Simulation summary

Crystal & Case & Method & Remark & Result \\
\hline
gas-phase silylation Ir(acac)(cod) + SiH4 → Ir(SiH3)(cod) + Hacac & Hacac: acetylacetone (enol), acac: acetylacetonate, cod: 1,5-cyclooctadiene & transition-state theory with Eckart tunneling on PBE0-D3(BJ)//ωB97X-D3(BJ) & not checked against measurements; in ωB97M-V at 300 °C it's limited by the products' separation, so only an upper bound & decadic logarithm of the reaction rate constant in cm³ per molecule per second at 100 °C in the high-pressure limit -26.7; decadic logarithm of the reaction rate constant in cm³ per molecule per second at 200 °C in the high-pressure limit -22.3; decadic logarithm of the reaction rate constant in cm³ per molecule per second at 300 °C in the high-pressure limit -19.5; decadic logarithm of the reaction rate constant in cm³ per molecule per second at 400 °C in the high-pressure limit -18.1 \\
gas-phase oxidative-addition pathway from Ni(CO)$_{3}$ + CH$_{3}$CH$_{2}$I to Ni(C$_{2}$H$_{5}$)I(CO)$_{3}$ & - & transition-state theory with Eckart tunneling on ωB97M-V//ωB97X-D3(BJ) & this method missed its lab check on rates; may be far slower at low pressure; backside and radical paths weren't searched & decadic logarithm of the reaction rate constant in cm³ per molecule per second at 100 °C in the high-pressure limit -29.1; decadic logarithm of the reaction rate constant in cm³ per molecule per second at 200 °C in the high-pressure limit -26.0; decadic logarithm of the reaction rate constant in cm³ per molecule per second at 300 °C in the high-pressure limit -24.0; decadic logarithm of the reaction rate constant in cm³ per molecule per second at 400 °C in the high-pressure limit -22.5 \\
the gas-phase silylation MoO2Cl2 + Si2Cl6 → MoO2(SiCl3)Cl + SiCl4 & - & transition-state theory with Eckart tunneling on ωB97M-V//ωB97X-D3(BJ) & not checked against measurements & decadic logarithm of the reaction rate constant in cm³ per molecule per second at 100 °C in the high-pressure limit -48.0; decadic logarithm of the reaction rate constant in cm³ per molecule per second at 200 °C in the high-pressure limit -41.2; decadic logarithm of the reaction rate constant in cm³ per molecule per second at 300 °C in the high-pressure limit -36.7; decadic logarithm of the reaction rate constant in cm³ per molecule per second at 400 °C in the high-pressure limit -33.6 \\
gas-phase reaction SiCl3(CH2CH2CH3) + SiH3NHSiH3 → SiCl2(N(SiH3)2)(CH2CH2CH3) + HCl & second reactant: a molecular model of an imide bridge; surface modeled: silicon nitride & transition-state theory with Eckart tunneling on PW6B95-D3(BJ)//ωB97X-D3(BJ) & not checked against measurements; part of the path wasn't followed, so the barrier may be higher & decadic logarithm of the reaction rate constant in cm³ per molecule per second at 100 °C in the high-pressure limit -26.9; decadic logarithm of the reaction rate constant in cm³ per molecule per second at 200 °C in the high-pressure limit -24.7; decadic logarithm of the reaction rate constant in cm³ per molecule per second at 300 °C in the high-pressure limit -23.2; decadic logarithm of the reaction rate constant in cm³ per molecule per second at 400 °C in the high-pressure limit -22.1 \\
gas-phase formation of Zr(SiH$_{3}$)F$_{3}$ and HF from ZrF$_{4}$ and SiH$_{4}$ by silylation & - & transition-state theory with Eckart tunneling on r2SCAN-D4//ωB97X-D3(BJ) & not checked against measurements & decadic logarithm of the reaction rate constant in cm³ per molecule per second at 100 °C in the high-pressure limit -40.3; decadic logarithm of the reaction rate constant in cm³ per molecule per second at 200 °C in the high-pressure limit -33.6; decadic logarithm of the reaction rate constant in cm³ per molecule per second at 300 °C in the high-pressure limit -29.5; decadic logarithm of the reaction rate constant in cm³ per molecule per second at 400 °C in the high-pressure limit -26.7 \\
gas-phase reaction HfI4 + SiH3OH → Hf(OSiH3)I3 + HI & second reactant: a molecular model of a lone silanol, in its smallest model; surface modeled: silica & transition-state theory with Eckart tunneling on ωB97M-V//ωB97X-D3(BJ) & not checked against measurements & decadic logarithm of the reaction rate constant in cm³ per molecule per second at 100 °C in the high-pressure limit -14.2; decadic logarithm of the reaction rate constant in cm³ per molecule per second at 200 °C in the high-pressure limit -14.2; decadic logarithm of the reaction rate constant in cm³ per molecule per second at 300 °C in the high-pressure limit -14.2; decadic logarithm of the reaction rate constant in cm³ per molecule per second at 400 °C in the high-pressure limit -14.1 \\
formation of AlCl2 and HCl from AlCl3 and a free H atom via gas-phase abstraction & - & transition-state theory with Eckart tunneling on CCSD(T)//ωB97X-D3(BJ) & this method's rates of abstraction were about tenfold off measurements & decadic logarithm of the reaction rate constant in cm³ per molecule per second at 100 °C in the high-pressure limit -19.3; decadic logarithm of the reaction rate constant in cm³ per molecule per second at 200 °C in the high-pressure limit -17.4; decadic logarithm of the reaction rate constant in cm³ per molecule per second at 300 °C in the high-pressure limit -16.1; decadic logarithm of the reaction rate constant in cm³ per molecule per second at 400 °C in the high-pressure limit -15.2 \\
the gas-phase reaction Al(CH3CH(CH3)O)(CH3)2 + SiH3NHSiH3 → Al(N(SiH3)2)(CH3)2 + CH3CH(CH3)OH & second reactant: a molecular model of an imide bridge; surface modeled: silicon nitride & transition-state theory with Eckart tunneling on r2SCAN-D4//ωB97X-D3(BJ) & not checked against measurements; overstated, as the saddle lies below the reactants & decadic logarithm of the reaction rate constant in cm³ per molecule per second at 100 °C in the high-pressure limit -14.5; decadic logarithm of the reaction rate constant in cm³ per molecule per second at 200 °C in the high-pressure limit -13.5; decadic logarithm of the reaction rate constant in cm³ per molecule per second at 300 °C in the high-pressure limit -13.4; decadic logarithm of the reaction rate constant in cm³ per molecule per second at 400 °C in the high-pressure limit -13.7 \\
gas-phase abstraction Ru(cymene)(tmm) + H → Ru(cyclo[C(C(CH3)2)CHCHC(CH3)CHCH])(tmm) + H2 & cymene: p-cymene, tmm: trimethylenemethane & transition-state theory with Eckart tunneling on r2SCAN-D4//ωB97X-D3(BJ) & not checked against measurements & decadic logarithm of the reaction rate constant in cm³ per molecule per second at 100 °C in the high-pressure limit -9.1; decadic logarithm of the reaction rate constant in cm³ per molecule per second at 200 °C in the high-pressure limit -9.3; decadic logarithm of the reaction rate constant in cm³ per molecule per second at 300 °C in the high-pressure limit -9.5; decadic logarithm of the reaction rate constant in cm³ per molecule per second at 400 °C in the high-pressure limit -9.6 \\
gas-phase reaction CoCp(CO)2 + Si(CH3)(OSiH3)3 → Co(CH3)(CO)2 + Si(OSiH3)3(cyclo[CHCHCHCHCH]) & second reactant: a molecular model of a methyl; surface modeled: a low-k organosilicate & transition-state theory with Eckart tunneling on ωB97M-V//ωB97X-D3(BJ) & not checked against measurements; needs a change of spin, so may be far slower & log10 of the triplet-channel high-pressure limiting rate coefficient in cm³ molecule⁻¹ s⁻¹ at 100 °C -49.3; log10 of the triplet-channel high-pressure limiting rate coefficient in cm³ molecule⁻¹ s⁻¹ at 200 °C -42.3; log10 of the triplet-channel high-pressure limiting rate coefficient in cm³ molecule⁻¹ s⁻¹ at 300 °C -37.6; log10 of the triplet-channel high-pressure limiting rate coefficient in cm³ molecule⁻¹ s⁻¹ at 400 °C -34.3 \\
gas-phase ligand exchange between CrO$_{2}$Cl$_{2}$ and BH$_{3}$ to form CrH(O)$_{2}$Cl and BH$_{2}$Cl & - & transition-state theory with Eckart tunneling on PW6B95-D3(BJ)//ωB97X-D3(BJ) & not checked against measurements; overstated, as the saddle lies below the reactants & decadic logarithm of the reaction rate constant in cm³ per molecule per second at 100 °C in the high-pressure limit -11.1; decadic logarithm of the reaction rate constant in cm³ per molecule per second at 200 °C in the high-pressure limit -11.5; decadic logarithm of the reaction rate constant in cm³ per molecule per second at 300 °C in the high-pressure limit -11.7; decadic logarithm of the reaction rate constant in cm³ per molecule per second at 400 °C in the high-pressure limit -11.9 \\
gas-phase formation of W(NH$_{2}$NH)Cl$_{5}$ and HCl from WCl$_{6}$ and N$_{2}$H$_{4}$ by protonolysis & - & transition-state theory with Eckart tunneling on PBE0-D3(BJ)//ωB97X-D3(BJ) & the same calculation in ωB97M-V missed its lab check on rates & decadic logarithm of the reaction rate constant in cm³ per molecule per second at 100 °C in the high-pressure limit -19.6; decadic logarithm of the reaction rate constant in cm³ per molecule per second at 200 °C in the high-pressure limit -18.4; decadic logarithm of the reaction rate constant in cm³ per molecule per second at 300 °C in the high-pressure limit -17.5; decadic logarithm of the reaction rate constant in cm³ per molecule per second at 400 °C in the high-pressure limit -16.9 \\
the gas-phase oxidative addition CoCp(CO) + CH3CH2I → Co(C2H5)CpI(CO) & - & transition-state theory with Eckart tunneling on ωB97M-V//ωB97X-D3(BJ) & this method missed its lab check on rates; needs a change of spin, so may be far slower; may be far slower at low pressure; backside and radical paths weren't searched & log10 of the triplet-channel high-pressure limiting rate coefficient in cm³ molecule⁻¹ s⁻¹ at 100 °C -23.0; log10 of the triplet-channel high-pressure limiting rate coefficient in cm³ molecule⁻¹ s⁻¹ at 200 °C -21.2; log10 of the triplet-channel high-pressure limiting rate coefficient in cm³ molecule⁻¹ s⁻¹ at 300 °C -20.0; log10 of the triplet-channel high-pressure limiting rate coefficient in cm³ molecule⁻¹ s⁻¹ at 400 °C -19.2 \\
gas-phase reaction MoH2Cp2 + SiH3OH → MoH(OSiH3)Cp2 + H2 & second reactant: a molecular model of a lone silanol, in its smallest model; surface modeled: silica & transition-state theory with Eckart tunneling on PBE0-D3(BJ)//ωB97X-D3(BJ) & not checked against measurements & decadic logarithm of the reaction rate constant in cm³ per molecule per second at 100 °C in the high-pressure limit -39.7; decadic logarithm of the reaction rate constant in cm³ per molecule per second at 200 °C in the high-pressure limit -34.3; decadic logarithm of the reaction rate constant in cm³ per molecule per second at 300 °C in the high-pressure limit -30.8; decadic logarithm of the reaction rate constant in cm³ per molecule per second at 400 °C in the high-pressure limit -28.3 \\
gas-phase reaction Hf(CH3)2Cp2 + SiF(OH)(OSiH3)2 → Hf(OSiF(OSiH3)2)(CH3)2Cp + CpH & second reactant: a molecular model of a silanol beside a fluoride; surface modeled: silica & transition-state theory with Eckart tunneling on ωB97M-V//ωB97X-D3(BJ) & not checked against measurements; part of the path wasn't followed, so the barrier may be higher & decadic logarithm of the reaction rate constant in cm³ per molecule per second at 100 °C in the high-pressure limit -25.1; decadic logarithm of the reaction rate constant in cm³ per molecule per second at 200 °C in the high-pressure limit -23.5; decadic logarithm of the reaction rate constant in cm³ per molecule per second at 300 °C in the high-pressure limit -22.4; decadic logarithm of the reaction rate constant in cm³ per molecule per second at 400 °C in the high-pressure limit -21.6 \\
gas-phase ligand exchange Ir(hfac)(CO)2 + AlH3 → IrH(CO)2 + AlH2(hfac) & hfac: hexafluoroacetylacetonate & transition-state theory with Eckart tunneling on ωB97M-V//ωB97X-D3(BJ) & not checked against measurements; overstated, as the saddle lies below the reactants; the pair may be trapped as a complex & decadic logarithm of the reaction rate constant in cm³ per molecule per second at 100 °C in the high-pressure limit -10.4; decadic logarithm of the reaction rate constant in cm³ per molecule per second at 200 °C in the high-pressure limit -11.0; decadic logarithm of the reaction rate constant in cm³ per molecule per second at 300 °C in the high-pressure limit -11.4; decadic logarithm of the reaction rate constant in cm³ per molecule per second at 400 °C in the high-pressure limit -11.6 \\
the gas-phase protolysis TiCpCl3 + CH3OH → Ti(CH3O)CpCl2 + HCl & - & transition-state theory with Eckart tunneling on r2SCAN-D4//ωB97X-D3(BJ) & the same calculation in ωB97M-V missed its lab check on rates & decadic logarithm of the reaction rate constant in cm³ per molecule per second at 100 °C in the high-pressure limit -19.0; decadic logarithm of the reaction rate constant in cm³ per molecule per second at 200 °C in the high-pressure limit -18.3; decadic logarithm of the reaction rate constant in cm³ per molecule per second at 300 °C in the high-pressure limit -17.8; decadic logarithm of the reaction rate constant in cm³ per molecule per second at 400 °C in the high-pressure limit -17.4 \\
addition channel of the gas-phase MoOF$_{4}$ + SiH$_{2}$Cl$_{2}$ reaction leading to Mo(SiH$_{2}$ClO)ClF$_{4}$ & - & transition-state theory with Eckart tunneling on CCSD(T)//ωB97X-D3(BJ) & not checked against measurements; may be far slower at low pressure; its basis overbinds saddles with such heavy atoms, so the barrier is probably too low & decadic logarithm of the reaction rate constant in cm³ per molecule per second at 100 °C in the high-pressure limit -32.9; decadic logarithm of the reaction rate constant in cm³ per molecule per second at 200 °C in the high-pressure limit -29.1; decadic logarithm of the reaction rate constant in cm³ per molecule per second at 300 °C in the high-pressure limit -26.5; decadic logarithm of the reaction rate constant in cm³ per molecule per second at 400 °C in the high-pressure limit -24.8 \\
gas-phase abstraction Ir(MeCp)(cod) + H → Ir(cyclo[C(CH2)CHCHCHCH])(cod) + H2 & cod: 1,5-cyclooctadiene & transition-state theory with Eckart tunneling on PW6B95-D3(BJ)//ωB97X-D3(BJ) & not checked against measurements & decadic logarithm of the reaction rate constant in cm³ per molecule per second at 100 °C in the high-pressure limit -13.5; decadic logarithm of the reaction rate constant in cm³ per molecule per second at 200 °C in the high-pressure limit -13.0; decadic logarithm of the reaction rate constant in cm³ per molecule per second at 300 °C in the high-pressure limit -12.7; decadic logarithm of the reaction rate constant in cm³ per molecule per second at 400 °C in the high-pressure limit -12.4 \\
gas-phase insertion TiCpCl3 + SiCl2 → Ti(SiCl3)CpCl2 & - & transition-state theory with Eckart tunneling on r2SCAN-D4//ωB97X-D3(BJ) & the same calculation in ωB97M-V missed its lab check on rates; overstated, as the saddle lies below the reactants; may be far slower at low pressure & decadic logarithm of the reaction rate constant in cm³ per molecule per second at 100 °C in the high-pressure limit -14.1; decadic logarithm of the reaction rate constant in cm³ per molecule per second at 200 °C in the high-pressure limit -14.6; decadic logarithm of the reaction rate constant in cm³ per molecule per second at 300 °C in the high-pressure limit -14.8; decadic logarithm of the reaction rate constant in cm³ per molecule per second at 400 °C in the high-pressure limit -15.0 \\
gas-phase oxidative addition Ir(MeCp) + H2O → IrH(MeCp)(OH) & - & transition-state theory with Eckart tunneling on r2SCAN-D4//ωB97X-D3(BJ) & the same calculation in ωB97M-V missed its lab check on rates; needs a change of spin, so may be far slower; overstated, as the saddle lies below the reactants; may be far slower at low pressure; strong spin-orbit coupling is left out & log10 of the singlet-channel high-pressure limiting rate coefficient in cm³ molecule⁻¹ s⁻¹ at 100 °C -9.3; log10 of the singlet-channel high-pressure limiting rate coefficient in cm³ molecule⁻¹ s⁻¹ at 200 °C -9.2; log10 of the singlet-channel high-pressure limiting rate coefficient in cm³ molecule⁻¹ s⁻¹ at 300 °C -9.2; log10 of the singlet-channel high-pressure limiting rate coefficient in cm³ molecule⁻¹ s⁻¹ at 400 °C -9.3 \\
the gas-phase abstraction SiF4 + CH3 → SiF3 + CH3F & - & transition-state theory with Eckart tunneling on CCSD(T)//ωB97X-D3(BJ) & this method's rates of abstraction were about tenfold off measurements & decadic logarithm of the reaction rate constant in cm³ per molecule per second at 100 °C in the high-pressure limit -54.3; decadic logarithm of the reaction rate constant in cm³ per molecule per second at 200 °C in the high-pressure limit -45.4; decadic logarithm of the reaction rate constant in cm³ per molecule per second at 300 °C in the high-pressure limit -39.5; decadic logarithm of the reaction rate constant in cm³ per molecule per second at 400 °C in the high-pressure limit -35.4 \\
gas-phase reaction MoO2Br2 + SiH(OSiH3)3 → MoH(O)(OSi(OSiH3)3)Br2 & second reactant: a molecular model of a hydride; surface modeled: silica & transition-state theory with Eckart tunneling on PBE0-D3(BJ)//ωB97X-D3(BJ) & not checked against measurements & decadic logarithm of the reaction rate constant in cm³ per molecule per second at 100 °C in the high-pressure limit -24.4; decadic logarithm of the reaction rate constant in cm³ per molecule per second at 200 °C in the high-pressure limit -22.7; decadic logarithm of the reaction rate constant in cm³ per molecule per second at 300 °C in the high-pressure limit -21.6; decadic logarithm of the reaction rate constant in cm³ per molecule per second at 400 °C in the high-pressure limit -20.8 \\
gas-phase silylation Cu(P(CH3)3)(acac) + SiH4 → Cu(P(CH3)3)(SiH3) + Hacac & Hacac: acetylacetone (enol), acac: acetylacetonate & transition-state theory with Eckart tunneling on PW6B95-D3(BJ)//ωB97X-D3(BJ) & not checked against measurements & decadic logarithm of the reaction rate constant in cm³ per molecule per second at 100 °C in the high-pressure limit -28.6; decadic logarithm of the reaction rate constant in cm³ per molecule per second at 200 °C in the high-pressure limit -25.5; decadic logarithm of the reaction rate constant in cm³ per molecule per second at 300 °C in the high-pressure limit -23.4; decadic logarithm of the reaction rate constant in cm³ per molecule per second at 400 °C in the high-pressure limit -21.8 \\
the gas-phase abstraction WOF4 + CH3 → WOF3 + CH3F & - & transition-state theory with Eckart tunneling on ωB97M-V//ωB97X-D3(BJ) & not checked against measurements; strong spin-orbit coupling is left out & decadic logarithm of the reaction rate constant in cm³ per molecule per second at 100 °C in the high-pressure limit -25.5; decadic logarithm of the reaction rate constant in cm³ per molecule per second at 200 °C in the high-pressure limit -22.8; decadic logarithm of the reaction rate constant in cm³ per molecule per second at 300 °C in the high-pressure limit -20.9; decadic logarithm of the reaction rate constant in cm³ per molecule per second at 400 °C in the high-pressure limit -19.6 \\
the gas-phase protolysis Zn(CH3)2 + HCOOH → Zn(HCOO)(CH3) + CH4 & - & transition-state theory with Eckart tunneling on PW6B95-D3(BJ)//ωB97X-D3(BJ) & the same calculation in ωB97M-V missed its lab check on rates & decadic logarithm of the reaction rate constant in cm³ per molecule per second at 100 °C in the high-pressure limit -15.2; decadic logarithm of the reaction rate constant in cm³ per molecule per second at 200 °C in the high-pressure limit -15.0; decadic logarithm of the reaction rate constant in cm³ per molecule per second at 300 °C in the high-pressure limit -14.8; decadic logarithm of the reaction rate constant in cm³ per molecule per second at 400 °C in the high-pressure limit -14.6 \\
gas-phase ligand exchange between MoO$_{2}$I$_{2}$ and SiH$_{2}$Cl$_{2}$ to form MoH(O)$_{2}$I and SiHCl$_{2}$I & - & transition-state theory with Eckart tunneling on ωB97M-V//ωB97X-D3(BJ) & not checked against measurements & decadic logarithm of the reaction rate constant in cm³ per molecule per second at 100 °C in the high-pressure limit -30.6; decadic logarithm of the reaction rate constant in cm³ per molecule per second at 200 °C in the high-pressure limit -27.4; decadic logarithm of the reaction rate constant in cm³ per molecule per second at 300 °C in the high-pressure limit -25.3; decadic logarithm of the reaction rate constant in cm³ per molecule per second at 400 °C in the high-pressure limit -23.8 \\
gas-phase reaction Si(OCH3)3(CH2CH2CH3) + B(OH)(OSiH3)2 → Si(OCH3)2(CH2CH2CH3)(OB(OSiH3)2) + CH3OH & second reactant: a molecular model of boron's hydroxyl; surface modeled: silica & transition-state theory with Eckart tunneling on r2SCAN-D4//ωB97X-D3(BJ) & not checked against measurements & decadic logarithm of the reaction rate constant in cm³ per molecule per second at 100 °C in the high-pressure limit -27.8; decadic logarithm of the reaction rate constant in cm³ per molecule per second at 200 °C in the high-pressure limit -25.5; decadic logarithm of the reaction rate constant in cm³ per molecule per second at 300 °C in the high-pressure limit -24.0; decadic logarithm of the reaction rate constant in cm³ per molecule per second at 400 °C in the high-pressure limit -22.9 \\
gas-phase ligand exchange between SiCl$_{4}$ and BH$_{3}$ to form SiHCl$_{3}$ and BH$_{2}$Cl & - & transition-state theory with Eckart tunneling on PBE0-D3(BJ)//ωB97X-D3(BJ) & not checked against measurements & decadic logarithm of the reaction rate constant in cm³ per molecule per second at 100 °C in the high-pressure limit -18.8; decadic logarithm of the reaction rate constant in cm³ per molecule per second at 200 °C in the high-pressure limit -17.5; decadic logarithm of the reaction rate constant in cm³ per molecule per second at 300 °C in the high-pressure limit -16.7; decadic logarithm of the reaction rate constant in cm³ per molecule per second at 400 °C in the high-pressure limit -16.1 \\
the gas-phase abstraction ZrCl4 + H → ZrCl3 + HCl & - & transition-state theory with Eckart tunneling on r2SCAN-D4//ωB97X-D3(BJ) & not checked against measurements & decadic logarithm of the reaction rate constant in cm³ per molecule per second at 100 °C in the high-pressure limit -15.8; decadic logarithm of the reaction rate constant in cm³ per molecule per second at 200 °C in the high-pressure limit -14.5; decadic logarithm of the reaction rate constant in cm³ per molecule per second at 300 °C in the high-pressure limit -13.6; decadic logarithm of the reaction rate constant in cm³ per molecule per second at 400 °C in the high-pressure limit -13.0 \\
gas-phase insertion Si(CH3)3(N(CH3)2) + SiCl2 → CH3N(CH3)Si(CH3)2SiCl2CH3 & - & transition-state theory with Eckart tunneling on PBE0-D3(BJ)//ωB97X-D3(BJ) & the same calculation in ωB97M-V missed its lab check on rates; may be far slower at low pressure & decadic logarithm of the reaction rate constant in cm³ per molecule per second at 100 °C in the high-pressure limit -26.1; decadic logarithm of the reaction rate constant in cm³ per molecule per second at 200 °C in the high-pressure limit -24.1; decadic logarithm of the reaction rate constant in cm³ per molecule per second at 300 °C in the high-pressure limit -22.7; decadic logarithm of the reaction rate constant in cm³ per molecule per second at 400 °C in the high-pressure limit -21.7 \\
gas-phase reaction Al(CH3)3 + B(OH)(OSiH3)2 → Al(OB(OSiH3)2)(CH3)2 + CH4 & second reactant: a molecular model of boron's hydroxyl; surface modeled: silica & transition-state theory with Eckart tunneling on ωB97M-V//ωB97X-D3(BJ) & not checked against measurements; overstated, as the saddle lies below the reactants & decadic logarithm of the reaction rate constant in cm³ per molecule per second at 100 °C in the high-pressure limit -13.8; decadic logarithm of the reaction rate constant in cm³ per molecule per second at 200 °C in the high-pressure limit -14.1; decadic logarithm of the reaction rate constant in cm³ per molecule per second at 300 °C in the high-pressure limit -14.2; decadic logarithm of the reaction rate constant in cm³ per molecule per second at 400 °C in the high-pressure limit -14.3 \\